Computed values

Calculations on the reaction N-H* + Si2Cl6 → N-SiCl3* + SiHCl3 (first ligand exchange; SiCl3 = trichlorosilyl) on (0001) surface of β-Si3N4 covered by 6.0 NH2 and 6.0 NH per nm² (1.50 nm² surface cell) with RPBE//r2SCAN+rVV10 (remark: not checked against measurements; other bonds change too) yield a reactant adsorption energy (negative if bound) of 0.85 eV.
With r2SCAN+rVV10, we obtain for the reaction BH2* → BH* + H* (decomposition of an adsorbed fragment; the group's H moves to a surface Ge atom that is three or more bonds from its site, and its B atom bonds to a surface Ge atom that is two bonds from its site) at the two atoms of one dimer (Ge-BH2 and Ge-H) on otherwise clean Ge(001)-2×1 (2.56 nm² cell) (remark: a state with two lone dangling bonds may have a lower, spin-polarized form; the surface rearranged as it relaxed) a zero-point correction to ΔE_rxn of -0.03 eV.
Calculations on an O atom (bonded to 1 In, 1 Ga and 1 Zn; 3.26 Å from the defect) at interstitial H (charge +1; as a hydroxyl; nearest metals Ga at 2.4 Å, Zn at 2.5 Å, Ga at 3.1 Å, In at 3.2 Å and Zn at 3.7 Å) in amorphous In-Ga-Zn oxide (In:Ga:Zn = 3:2:1) with r2SCAN (remark: such values missed their lab check; a learned potential made the glass) yield a ¹⁷O quadrupolar coupling constant C_Q of 5.21 MHz and a ηQ of 0.28.
Calculations on gaseous SnFBr3⁻ (doublet, anion of: tribromofluorotin) with ωB97X-D3(BJ) yield a Sn–F distance of 1.947 Å, a center-to-ligand Sn-Br separation of 2.615 Å, a smallest bromine–tin–bromine angle of 118 °, a largest Br–Sn–Br bond angle of 121 ° and a Br-Sn-F bond angle of 95 °.
With harmonic transition-state theory on optB88-vdW//rev-vdW-DF2, we obtain for the reaction Rh(EtCp)(chd)* → Rh(cyclo[C(CHCH3)CHCHCHCH])(chd)* + H* on Rh(111) precovered with 10.2 H per nm² (1.57 nm² cell, chd: 1,3-cyclohexadiene) (remark: the same calculation in rev-vdW-DF2 missed its lab check on clean surfaces' barriers; any barrier to entering the layer is left out; may be too fast, as any rise to the separated fragments isn't counted) a log10 of the reactive sticking probability at 300 °C, assuming no blocking by the layer of 0.0.
Calculations on the first transition state in the aqueous cleavage of the B-N bond of B(OH)2-NHBH2 (a cluster model of boron nitride) by F⁻ (3 further explicit waters, etchant at 1 mol/L, associative path; at this point: B-F forms) with B3LYP-D4/C-PCM yield an interatomic distance r(B-N) for the bond to the departing group of 1.485 Å, a magnitude of the unstable-mode frequency of 231 cm-1, a length of the partially formed B-F bond of 2.010 Å and an attack angle relative to the bond to the leaving group of 97 °.
With ωB97M-V//ωB97X-D3(BJ), we obtain for gaseous Si(NMe2)4 (name: tetrakis(dimethylamino)silane) (remark: not checked against measurements) a vertical IP of 7.78 eV and an IE_ad of 7.28 eV.
Calculations on an In atom (bonded to 6 O; to 5 O without the defect; 3.24 Å from the defect) at interstitial H (charge -1; as H on metal; nearest metals Ga at 1.7 Å, Zn at 1.8 Å, Ga at 2.5 Å, In at 2.9 Å and In at 3.2 Å) in a-InGaZnO4 obtained at a quenching rate of 3 K ps⁻¹ with HSE06 on r2SCAN geometries (remark: such values missed their lab check, which had only other elements; a learned potential made the glass; usually not the lowest form at this charge) yield a ¹¹⁵In nuclear quadrupole coupling constant (C_Q) of 260 MHz.
Calculations on the P21/c monoclinic phase of Hf0.5Zr0.5O2 with Sn dopants occupying 6.25% of cation sites (lattice-matched to the polar phase's (111) plane under 0% biaxial strain, own minimum-energy orientation, cation disorder from a single Hf15Zr15Sn2O64 SQS) with r2SCAN+rVV10 (remark: the monoclinic phase is strongly distorted) yield an average effective coordination number of O of 3.2 and a mean bond length at O sites of 2.121 Å.
With B3LYP-D4/C-PCM, we obtain for SiH2(OH)-Si(SiH3)3 dissolved in water (starting structure, before any attack on the bond at the dash) a silicon–silicon separation along the bond to the leaving group of 2.339 Å.
Calculations on the gas-phase dissociative electron attachment e⁻ + GeMe3(OPh) → GeMe2(OPh) + CH3⁻ with r2SCAN-D4//ωB97X-D3(BJ) (remark: not checked against measurements) yield a thermodynamic energy threshold E_thr at 0 K of 3.24 eV.
With HSE06, we obtain for vacant O site near the boundary between Al2O3 and Al0.25Ga0.75N(0001) (0.8 Å into the amorphous Al2O3 from interface 1, the Ga face, (0001), of Al0.25Ga0.75N against Al2O3, total charge 0, reaction: the O vacancy + H2 → 2 H on its cations) (remark: one path at one site in one model; an end point may not be fully relaxed; not checked against measurements) an energy change from the isolated neutral site and gaseous H2 to the initial state of 0.95 eV.
Calculations on the gas-phase reaction Ta(NtBu)(NMe2)3 → Ta(NtBu)H(NMe2)2 + MeN=CH2 with CCSD(T)//PBE0-D3(BJ) (remark: not checked against measurements) yield an enthalpy of reaction at 298 K of 183.6 kJ/mol.
Calculations on a C atom (in CH3; bonded to 3 H, and to 2 Ir of the surface; one of 2 alike) of reacted SiMe3(NHSiMe3) (split into C4H13NSi2 (on Ir) and 2 × CH3 (on Ir)) on pristine iridium (111) substrate (0.98 nm⁻² coverage) with RPBE ΔSCF on r2SCAN+rVV10 geometries (remark: its lab check passed, but had no case like this; other products may be lower) yield an EB(C 1s) (EF = 0, calibrated to one experimental line) of 284.50 eV.
Calculations on the Σ39 (752)[-111] symmetric tilt grain boundary in diamond-cubic Si with HSE06 (remark: not checked against measurements) yield a specific grain boundary energy of 0.615 J/m2.
Calculations on an O vacancy near the interface of orthorhombic Hf0.5Zr0.5O2(100) on amorphous SiO2 (5.0 Å into the amorphous SiO2 from interface 1, total charge 0, reaction: Si-Si + a free H atom → Si• + H-Si, or a bridge of H) with RPBE (remark: one path at one site in one model; may include a change elsewhere in the stack; not checked against measurements) yield an energy of the transition state relative to the neutral site alone and a free H atom of 0.16 eV and an energy of the final state relative to the neutral site alone and a free H atom of -1.35 eV.